Simulation summary

Q: What does r²SCAN+rVV10 give for monoclinic BiSbAs (C2/m)?
A: The average Bader volume per Bi atom is 31.1 Å3, the average Bader volume per Sb atom is 28.8 Å3 and the average Bader volume per As atom is 28.9 Å3.